Calculated properties

Calculations on the first transition state for cleavage of the Si-N bond in the silicon nitride cluster model Si(NHSiH$_3$)$_2$(OH)-NHSiH$_3$ by aqueous H$_2$F$_3$⁻ (3 further explicit waters, etchant at 1 mol/L, associative path; at this point: Si-F forms) with ωB97M-V/SMD//B3LYP-D4 yield a Wiberg bond index of the Si–N bond to the leaving group of 0.53, an IAO-derived charge of the silicon center of 1.79 e, an IAO charge on the leaving N of -0.95 e and a Wiberg bond order (WBO) of the forming silicon–fluorine bond of 0.12.
With B2GP-PLYP-D3(BJ)//ωB97X-D3(BJ), we obtain for the gas-phase electron-impact dissociative ionization e + ZnF$_2$ → ZnF⁺ + F + 2e (remark: not checked against measurements) a 0 K thermochemical threshold energy of 14.52 eV.
With r²SCAN, we obtain for an O atom (bonded to 2 In, 1 Ga and 1 Zn; 2.78 Å from the defect) at interstitial H (charge -1; as H on metal; nearest metals In at 1.9 Å, In at 2.1 Å, Ga at 2.2 Å, Zn at 3.0 Å and Zn at 3.1 Å) in amorphous In-Ga-Zn oxide (In:Ga:Zn = 5:1:3) (remark: not checked against measurements; a learned potential made the glass; usually not the lowest form at this charge; without the cell's charged background, about 0.2 eV higher per unit of positive charge; with the core hole its sign may differ) an O 1s BE shift (initial state only) vs. mean O BE of the defect-free film of 0.37 eV and an initial-state ΔBE(O 1s) vs. the same atom without the defect of -0.35 eV.
With a mean-field microkinetic model on rev-vdW-DF2 (worse than guessing on published processes), we obtain for thermal ALD of TiSi2 on Si-terminated C49-TiSi2(021) (axes a < c < b) from TiBr4, then SiH2Cl2 (doses: 10 Pa for 2 s then 100 Pa for 10 s, with 5 s purges) (remark: this model missed its lab check; no growth of TiSi2; that may be false, as this functional puts deposition too far uphill) a net areal density of Si atoms added per cycle at 200 °C of 0.00 atoms/nm², a net areal density of Ti atoms added per cycle at 200 °C of 0.00 atoms/nm², a net areal density of Si atoms added per cycle at 300 °C of 0.00 atoms/nm², a net areal density of Ti atoms added per cycle at 300 °C of 0.00 atoms/nm², a net areal density of Si atoms added per cycle at 400 °C of 0.00 atoms/nm² and a net areal density of Ti atoms added per cycle at 400 °C of 0.00 atoms/nm².
Calculations on the reaction O-H* + CoCp(CO)2 → O-Co(CO)2* + CpH (CoCp(CO)2 = dicarbonyl(cyclopentadienyl)cobalt) on methylated a-SiO$_2$ slab modeling SiOCH, bearing 2.8 Si-CH$_3$ groups and 1.4 OH groups per nm² (1.45 nm² cell, gas at 10 Pa) with transition-state theory on rev-vdW-DF2//r2SCAN+rVV10 (remark: this method missed its lab check on sticking probabilities; a structure isn't fully relaxed; one patch of a glass that a learned potential made; the slab may have a lower form) yield a log10 of the site-normalised net rate (s⁻¹) at 150 °C, parallel reactions not considered of -14.0, a log10 of the site-normalised net rate (s⁻¹) at 250 °C, parallel reactions not considered of -11.4, a log10 of the site-normalised net rate (s⁻¹) at 350 °C, parallel reactions not considered of -9.6 and a log10 of the site-normalised net rate (s⁻¹) at 450 °C, parallel reactions not considered of -8.4.
Calculations on the etch step (*Si)3Si(CH3) + HF(g) + HF(g) → (*Si)2SiF(CH3) + *SiH + HF(g) (HF breaking the Si-Si back bond, with a second HF as the proton's relay) on Si(111) surface with each topmost Si atom capped by a single CH$_3$ (1.15 nm² cell) with HSE06-D3(BJ)//r2SCAN+rVV10 (remark: not checked against measurements; a better way to the gas may need less) yield an E$_{des}$ of the gaseous product of 0.28 eV.
Calculations on the transition state of the gas-phase reaction MoO2Br2 + Si(OH)(NH2)3 → MoO2(OSi(NH2)3)Br + HBr (singlet path; second reactant: a molecular model of a silanol on nitride; surface modeled: silicon nitride) with ωB97X-D3(BJ) (remark: another of the model's groups binds in the highest saddle, which may lie too low) yield a magnitude of the imaginary vibrational frequency of 535 cm-1, a d(Mo–N) of the additional bond between the reactants of 2.24 angstrom, a Mayer bond order for the additional inter-reactant Mo-N bond of 0.51 and a sum of Hirshfeld charges on the atoms of the first reactant of -0.19 e.
With HSE06 (relaxed in HSE06), we obtain for interstitial H in amorphous In-Zn oxide (In:Zn = 1:3) (remark: a learned potential made the glass; the activation energy is too high, to judge by measurements) a sample-to-sample σ of the long-range E$_m$ referenced to the deepest site, q = +1 of 0.16 eV.
With RPBE on r2SCAN geometries, we obtain for As on Ag's site at the top of the slip by 1/6[11-2] on (111) in Ag (Fm-3m) (remark: not checked against measurements) an E$_{seg}$ at the site nearest the fault plane, negative for binding of -0.041 eV.
Calculations on a Zn atom (bonded to 4 O at 1.91 to 1.98 Å) in a-InGaZnO$_4$ model prepared by cooling at 3 K/ps (defect-free, quenched sample 8) with r²SCAN (remark: such values missed their lab check; a learned potential made the glass) yield a C_Q(⁶⁷Zn) of 16.4 MHz and an EFG tensor asymmetry of 0.48.
Calculations on a pair of neutral Rh and Te atoms in vacuum (lowest electronic state found, head-on collision, by centre-of-mass energy) with scalar-relativistic r2SCAN (remark: not checked against measurements) yield a closest-approach distance at 1000 eV of 0.715 angstrom and a closest-approach distance at 3000 eV of 0.516 angstrom.
Calculations on the gas-phase ligand exchange WOCl4 + Al(N(CH3)2)3 → WO(N(CH3)2)Cl3 + Al(N(CH3)2)2Cl with transition-state theory with Eckart tunneling on PW6B95-D3(BJ)//ωB97X-D3(BJ) (remark: not checked against measurements; in ωB97M-V at 300 °C it's limited by collisions, so only an upper bound; overstated, as the saddle lies below the reactants) yield a log10 k at 100 °C (high-pressure limit, k in cm³ molecule⁻¹ s⁻¹) of -9.7, a log10 k at 200 °C (high-pressure limit, k in cm³ molecule⁻¹ s⁻¹) of -9.6, a log10 k at 300 °C (high-pressure limit, k in cm³ molecule⁻¹ s⁻¹) of -9.6 and a log10 k at 400 °C (high-pressure limit, k in cm³ molecule⁻¹ s⁻¹) of -9.5.
With r2SCAN+rVV10 on r2SCAN geometries, we obtain for an extra Li atom in amorphous Sc2O3 (Fermi level at mid-gap) (remark: not checked against measurements; a learned potential made the glass) a lowest-energy charge state of 1 e.
Calculations on Al-site Rh ($\mathrm{Rh_{Al}}$) in α-alumina (R$\bar{3}$c) (charge 0) with r²SCAN (remark: such values missed their lab check, which had only other elements) yield an Al 2p XPS binding energy shift from the pristine host (initial-state approximation, one atom 2.6 Å away from the defect center) of 0.23 eV, an Al 2p binding-energy shift from the defect-free crystal in the initial-state approximation (average of 3 atoms 2.8 Å from the defect center) of 0.01 eV and an Al 2p binding-energy shift from the defect-free crystal in the initial-state approximation (average of 3 atoms 3.3 Å from the defect center) of -0.10 eV.
Calculations on the post-reaction complex of the silylation MoO$_2$I$_2$ + Si$_2$H$_6$ → MoO$_2$(SiH$_3$)I + SiH$_3$I in the gas phase (singlet) with ωB97X-D3(BJ) yield a Si-I bond distance (bond that forms during the reaction) of 2.47 angstrom and a Si–I Mayer BO (bond made in the reaction) of 0.98.
Calculations on the gas-phase ion-pair formation e⁻ + SiF3(NiPr2) → SiF3⁻ + NiPr2⁺ (rearranged) + e⁻ with B2GP-PLYP-D3(BJ)//ωB97X-D3(BJ) (remark: not checked against measurements) yield a 0 K thermochemical threshold energy of 7.24 eV.